At the r2SCAN level, an O atom (bonded to 3 Ga and 1 Zn; 2.72 Å from the defect) at an O vacancy holding two H (charge 0; as two H on metals; the missing O was bonded to 2 Ga and 1 Zn; nearest metals Ga at 1.7 Å, Zn at 2.6 Å, Ga at 2.6 Å, Ga at 3.1 Å and Ga at 3.1 Å) in a-InGaZnO (In:Ga:Zn = 1:2:1) (remark: not checked against measurements; a learned potential made the glass; includes a lasting rearrangement of the glass; with the core hole its sign may differ) shows an initial-state contribution to the O 1s binding energy shift from the average over O atoms in the defect-free film of 0.10 eV and an initial-state O 1s core-level binding energy shift relative to the same atom in the defect-free structure of -0.48 eV.
At the RPBE at r²SCAN's lattice level, Zn_In-N_O in bixbyite In2O3 (charge -1, C1 symmetry) shows a mean N–In distance (defect N to 3 In neighbours) of 2.141 Å.
At the r²SCAN+rVV10 level, the germanium (110) surface, fully hydrogen-terminated with one H per top Ge atom, after adsorbing 2.9 HCl per nm² (1.36 nm² cell) (remark: a rebuilt layer, which a real surface needn't reach) shows a Bader charge state (average net charge) of newly added H attached to 1 Ge of -0.29 e and a mean H-Ge bond distance for added H coordinated to 1 Ge of 1.528 Å.
At the r²SCAN+rVV10 level, H-saturated 4H-SiC(000-1) (one H on each topmost C) after 2.0 O/nm² of adsorption (0.98 nm² cell) (remark: a rebuilt layer, which a real surface needn't reach; on the hexagonally stacked one of this polytype's two terraces; this method missed its lab check on level shifts) shows a change in the vacuum level from the unmodified surface, with potentials aligned deep in the slab of 0.54 eV.
According to PBEsol on rescaled r²SCAN geometries, Br trapped at a vacancy in Ta in Im-3m (Br next to 11 Ta) (remark: not checked against measurements) has an interstitial Br–vacancy binding energy without zero-point correction (positive = attractive) of 5.18 eV and a Br–vacancy binding energy (relative to interstitial Br, positive for attraction, with r2SCAN ZPE correction) of 5.21 eV.
According to a mean-field microkinetic model on r²SCAN+rVV10//rev-vdW-DF2 (worse than guessing on published processes), thermal ALD of Mo5Si3 on Si-terminated Mo5Si3(110) from Mo(N(CH3)2)4, then Si2Cl6, then H2 (doses: 10 Pa for 2 s then 100 Pa for 10 s then 100 Pa for 10 s, with 5 s purges) (remark: this model missed its lab check; growth from the precursor alone may be false; the model has no sink for the precursor's carbon, so any that stays limits growth; unlimited, CVD-like growth from an endless supply of gas, off the film's composition, with solid C favoured; the precursor alone deposits more if its residues can form a compound) has a net Mo growth per cycle at 400 °C of 33 atoms/nm² and a net Si growth per cycle at 400 °C of 0.00 atoms/nm².
According to rev-vdW-DF2, the reaction Ru(hfac)2(CO)2* → Ru(CF3C(O)CC(CF3)O)(hfac)(CO)2* + H* on Ru(0001) precovered with 13.2 Al per nm² (1.59 nm² cell, hfac: hexafluoroacetylacetonate) (remark: this method missed its lab check on clean surfaces' barriers; the surface itself rearranges; an adsorbed state may be short-lived; the barrier may be too high, as the path starts above the reactants' lowest state; the layer rearranges into a higher form than its reference, and a lower one may exist; the search may have missed a lower arrangement of the layer) has an activation barrier relative to the adsorbed reactant of 1.61 eV.
At the harmonic transition-state theory on optB88-vdW//rev-vdW-DF2 level, the reaction MoH2Cp2* + O* → MoH2(cyclo[CCHCHCHCH])(Cp)* + OH* on Mo(110) (remark: the same calculation in rev-vdW-DF2 missed its lab check on barriers; an adsorbate's ring lies on the surface, and has nearly left its metal) shows a base-10 logarithm of the per-site forward rate constant in s⁻¹ at 200 °C and unit coverages of -2.9, a base-10 logarithm of the per-site forward rate constant in s⁻¹ at 300 °C and unit coverages of -0.1, a base-10 logarithm of the per-site forward rate constant in s⁻¹ at 400 °C and unit coverages of 1.9 and a log10 of the reverse reaction rate per site in s⁻¹ at unit coverages and 300 °C of 3.2.